First-principles data

Task: estimate the RPBE//rev-vdW-DF2 result for the reaction CH3C(C)CHC(C)CH3* → CH3C(C)CHC(C)CH2* + H* on Ru(0001) (remark: not checked against measurements).
Answer: ΔE_rxn (species adsorbed separately) 0.34 eV

Q: What does optB88-vdW//r2SCAN+rVV10 give for the reaction MoO2Cl2 → MoO2Cl* + Cl* at a full inhibitor layer of butylphosphonic acid (bound by BuPO3H2 → PC4H10O3* + ½ H2; 5.9 per nm²), less one molecule per cell, on bare Mo(110) surface (1.54 nm² cell) (remark: not checked against measurements; other bonds change too; the reference layer relaxed to a lower form)?
A: The final-state energy with products adsorbed, relative to reactants at infinite separation is -0.81 eV.